DFT results

Crystal	Space group	Case	Functional	Remark	Result	expt.
Nb6AlBi	Pm-3	-	HSE	-	formation energy from the elements -0.17 eV/atom	-
orthorhombic PtSi	Pnma	+2% uniaxial strain along [001]	mBEEF	-	DOS near E<sub>F</sub> (about ±0.2 eV) 0.233 states/eV per atom; E(ε) − E(0) 4.034 meV per atom; σ (uniaxial, tension positive) 4.279 GPa	-
Ta<sub>4</sub>W	I4/m	-	PET-OMat-S (machine-learned potential)	without LO-TO splitting	highest optical phonon frequency at Γ 157 cm⁻¹	-
Ta7Ir	I4/mmm	-	AM05	-	DOS near E<sub>F</sub> (about ±0.2 eV) 0.699 states/eV per atom	-
V<sub>2</sub>Sn	I4/mmm	(100)-plane biaxial strain: +2%, cell clamped out of plane	GAM	-	DOS near E<sub>F</sub> (about ±0.2 eV) 0.731 states/eV per atom; mean Fermi velocity ⟨v<sub>F</sub>⟩ 3.209 10⁵ m/s; E(ε) − E(0) 11.83 meV per atom; direction-averaged in-plane stress σ<sub>ip</sub> (positive for tension) 6.461 GPa	-
epsilon-Ag<sub>3</sub>Sn	Pmmn	+1.5% uniaxial strain parallel to [010]	r²SCAN	-	computed band gap 0.00 eV	unstrained Ag3Sn (Pmmn): band gap 0 eV (a metal, no gap)
NbWCr2	Fm-3m	on the lattice of VWCr2	r²SCAN	-	mean nearest-neighbor separation 2.561 Å; average of the 8 shortest interatomic distances from the Nb site 2.561 Å	-
Rb<sub>2</sub>K<sub>3</sub>AgO<sub>2</sub>Te	Pmm2	biaxially strained by +3% in the (100) plane	r2SCAN+D4	without LO-TO splitting	highest optical phonon frequency at Γ 509 cm⁻¹	-
CsLiHgS<sub>2</sub>	I-4m2	-	HSE	-	computed band gap 2.26 eV	-
SrN3I	P21/m	-	HSE06+BSE	-	exciton binding energy (lowest direct state) 1.063 eV; n(589 nm) with excitonic effects 2.122	-
Sc<sub>2</sub>PdCu<sub>2</sub>	I4/mmm	-	GGA-PBEsol	-	computed band gap 0.00 eV	-
SrHfV2O8	C2/m	+1.5% uniaxial strain along [001]	HSE	-	computed band gap 4.61 eV	-
Y2CrN	R-3m	+3% biaxial strain in the (0001) plane	PBEsol+SOC	-	computed band gap 0.00 eV	-
MgNbSb	P4/nmm	-	GGA-PBEsol	-	mean atomic volume 21.0 Å³/atom	-
Hf3Te5Se	R3	-	rVV10	-	mean atomic volume 30.6 Å³/atom	-
RbKPdBr4	Pmmm	-	PET-OMAD-S+D3(BJ) (machine-learned potential)	-	lowest zone-centre optic mode frequency (negative when imaginary) 61.24 cm⁻¹	-